First-principles data

formula & case & functional & remark & result \\
\hline
amorphous InZnO_x (In/Zn = 5/1) & O atom (bonded to 3 In and 1 Zn at 1.99 to 2.23 Å), defect-free, melt-quenched sample 3 & r2SCAN with semicore states & such values missed their lab check; a learned potential made the glass & quadrupole coupling C_Q of ¹⁷O 1.85 MHz \\
amorphous GaZnO_x (Ga/Zn = 1/5) & O atom (bonded to 4 Zn; 2.91 Å from the defect) at an O vacancy holding two H (charge +2; as one H on metal and a hydroxyl; the missing O was bonded to 4 Zn; nearest metals Zn at 1.9 Å, Zn at 2.0 Å, Zn at 2.4 Å, Zn at 2.7 Å and Zn at 3.5 Å) & HSE06 on r2SCAN geometries & such values missed their lab check; a learned potential made the glass; the sign means little, as η is near 1 & quadrupole coupling C_Q of ¹⁷O -2.43 MHz \\
amorphous InZnO_x (In/Zn = 2/1) & O atom (bonded to 4 In; 2.95 Å from the defect) at an O vacancy with one H 2.5 Å away (charge -1; as H on metal; the missing O was bonded to 4 In; the metals nearest to the vacant site are In at 1.6 Å, In at 1.9 Å, In at 2.4 Å, In at 2.6 Å and Zn at 3.6 Å) & r2SCAN & such values missed their lab check; a learned potential made the glass; it may ionize in a larger cell; metals trap two of the electrons, and in HSE06 such forms are almost never as stable as charge +1 & quadrupole coupling C_Q of ¹⁷O -2.53 MHz; field-gradient asymmetry η 0.84 \\
amorphous InGaO_x (In/Ga = 1/2) & O atom (neighbours Ga at 1.84 Å (which has 4 O), Ga at 1.89 Å (4 O), In at 2.35 Å (6 O), In at 2.54 Å (3 O); 3.66 Å from the defect) at an O vacancy holding one H (charge -1; as H on metal; the missing O was bonded to 1 In and 3 Ga; nearest metals Ga at 1.7 Å, Ga at 1.9 Å, Ga at 2.2 Å, In at 2.5 Å and Ga at 3.4 Å) & LAK on r2SCAN geometries & such values missed their lab check; a learned potential made the glass; it may ionize in a larger cell; metals trap two of the electrons, and in HSE06 such forms are almost never as stable as charge +1 & quadrupole coupling C_Q of ¹⁷O -4.51 MHz; field-gradient asymmetry η 0.46 \\
amorphous oxide with a metal composition of In:Ga:Zn = 1:1:4 & O atom (bonded to 4 Zn; 2.88 Å from the defect) at an O vacancy holding one H (charge +1; as H on metal; the missing O was bonded to 2 Ga and 2 Zn; nearest metals Ga at 1.8 Å, Ga at 1.9 Å, Zn at 2.5 Å, Zn at 2.7 Å and Zn at 3.3 Å) & LAK on r2SCAN geometries & such values missed their lab check; a learned potential made the glass; includes a lasting rearrangement of the glass; the sign means little, as η is near 1 & quadrupole coupling C_Q of ¹⁷O -1.99 MHz \\
glassy Ga2O3 & O atom (bonded to 2 Ga at 1.76 to 1.78 Å), defect-free, melt-quenched sample 5 & r2SCAN with semicore states & such values missed their lab check; a learned potential made the glass & quadrupole coupling C_Q of ¹⁷O -6.28 MHz \\
amorphous oxide with a metal composition of In:Ga:Zn = 4:1:1 & O atom (bonded to 4 In; 3.28 Å from the defect) at an O vacancy holding one H (charge +1; as H on metal; the missing O was bonded to 4 In; nearest metals In at 2.1 Å, In at 2.2 Å, In at 2.3 Å, In at 2.8 Å and In at 3.8 Å) & LAK on r2SCAN geometries & such values missed their lab check; a learned potential made the glass & quadrupole coupling C_Q of ¹⁷O -2.81 MHz \\
amorphous oxide with a metal composition of In:Ga:Zn = 1:1:2 & O atom (bonded to 2 In and 2 Zn; 3.82 Å from the defect) at an O vacancy (charge 0; the missing O was bonded to 1 In and 2 Zn; nearest metals Zn at 1.6 Å, Zn at 1.6 Å, In at 2.1 Å, Zn at 2.8 Å and In at 3.0 Å) & HSE06 on r2SCAN geometries & such values missed their lab check; a learned potential made the glass & quadrupole coupling C_Q of ¹⁷O 2.36 MHz \\
amorphous In-Zn oxide (In:Zn = 1:2) & O atom (bonded to 2 In and 2 Zn; 3.01 Å from the defect) at an O vacancy (charge +2; the missing O was bonded to 2 In and 2 Zn; nearest metals Zn at 2.2 Å, In at 2.5 Å, In at 2.6 Å, Zn at 2.7 Å and Zn at 3.1 Å) & HSE06 on r2SCAN geometries & such values missed their lab check; a learned potential made the glass; the sign means little, as η is near 1 & quadrupole coupling C_Q of ¹⁷O -3.96 MHz \\
amorphous GaZnO_x (Ga/Zn = 1/2) & O atom (bonded to 4 Zn at 1.94 to 2.23 Å), defect-free, melt-quenched sample 4 & r2SCAN with semicore states & such values missed their lab check; a learned potential made the glass; the sign means little, as η is near 1 & quadrupole coupling C_Q of ¹⁷O -0.61 MHz \\
glassy In2O3 & O atom (bonded to 4 In at 2.10 to 2.24 Å), defect-free, melt-quenched sample 7 & r2SCAN with semicore states & such values missed their lab check; a learned potential made the glass & quadrupole coupling C_Q of ¹⁷O 2.35 MHz \\
amorphous In-Ga-Zn oxide (In:Ga:Zn = 3:1:1) & O atom (bonded to 1 In, 1 Ga and 1 Zn at 1.82 to 2.13 Å), defect-free, quenched sample 8 & LAK on r2SCAN geometries & such values missed their lab check; a learned potential made the glass & quadrupole coupling C_Q of ¹⁷O 4.06 MHz \\
amorphous GaZnO_x (Ga/Zn = 5/1) & O atom (bonded to 3 Ga; 3.11 Å from the defect) at interstitial H (charge -1; as a hydroxyl; nearest metals Ga at 2.3 Å, Ga at 2.5 Å, Ga at 2.6 Å, Zn at 2.7 Å and Ga at 2.9 Å) & LAK on r2SCAN geometries & such values missed their lab check; a learned potential made the glass; metals trap two of the electrons & quadrupole coupling C_Q of ¹⁷O 5.49 MHz \\
amorphous In-Ga-Zn oxide (In:Ga:Zn = 2:1:1) & O atom (bonded to 3 In and 1 Ga at 1.82 to 2.53 Å), defect-free, quenched sample 8 & r2SCAN with semicore states & such values missed their lab check; a learned potential made the glass & quadrupole coupling C_Q of ¹⁷O -4.43 MHz \\
amorphous In-Ga-Zn oxide (In:Ga:Zn = 10:1:1) & O atom (bonded to 3 In; 2.68 Å from the defect) at an O vacancy holding one H (charge -1; as H on metal; the missing O was bonded to 3 In and 1 Zn; nearest metals In at 2.1 Å, In at 2.1 Å, Zn at 2.2 Å, In at 2.6 Å and Zn at 3.7 Å) & HSE06 on r2SCAN geometries & such values missed their lab check; a learned potential made the glass; it may ionize in a larger cell; metals trap two of the electrons, and in HSE06 such forms are almost never as stable as charge +1 & quadrupole coupling C_Q of ¹⁷O 5.95 MHz \\
amorphous GaZnO_x (Ga/Zn = 2/1) & O atom (bonded to 2 Ga and 1 Zn; 2.55 Å from the defect) at an O vacancy (charge +2; the missing O was bonded to 3 Ga and 1 Zn; nearest metals Ga at 2.4 Å, Ga at 2.4 Å, Ga at 2.5 Å, Zn at 2.7 Å and Zn at 3.0 Å) & HSE06 on r2SCAN geometries & such values missed their lab check; a learned potential made the glass; includes a lasting rearrangement of the glass; the sign means little, as η is near 1 & quadrupole coupling C_Q of ¹⁷O -5.83 MHz \\